Simulation summary

Q: What does r2SCAN+rVV10 give for PbRb2Cl2F4 [I4/mmm]?
A: The Cl 3p electron count per atom (filled states) is 5.5, the occupied Cl 3p band center relative to the valence band maximum is -0.31 eV, the F 2p electron count per atom (filled states) is 5.6 and the occupied F 2p band center relative to the valence band maximum is -1.53 eV.